Calculated properties

r²SCAN+rVV10 predicts that a Cl atom (bonded to 3 Cu of the surface; one of 2 alike) of reacted SOCl2 (split into OS (on Cu) and 2 × Cl (on Cu)) on clean Cu(111) surface (coverage 1.14 per nm²) (remark: other products may be lower) has a minimum Cl–Cu bond distance to the substrate of 2.34 Å, a maximum Cl–Cu bond distance to the substrate of 2.37 Å and a height above the topmost non-hydrogen atom of the adsorbate-free surface of 1.9 Å.